Computed values

1. In$_{2}$SSe$_{2}$ (Cc, #9): DFT-PBEsol (remark: doubtful) average electronic part of the relative permittivity 7.463, orientationally averaged refractive index in the long-wavelength limit 2.732
2. Sr2MgI6 (C2/m): SOGGA average electronic part of the relative permittivity 3.749, orientationally averaged refractive index in the long-wavelength limit 1.936